Crystal	Symmetry	Theory	Maximum magnetic moment on an individual atom [Bohr magnetons]	Magnetisation μ_0M [T]	abs((N_↑ − N_↓)/(N_↑ + N_↓)) at E_F [%]	Energy gain of the FM state over the most stable alternative spin configuration [meV per magnetic atom]
U4FeSi3	I4/mcm, tetragonal	r2SCAN	2.63	0.00	0.0	-16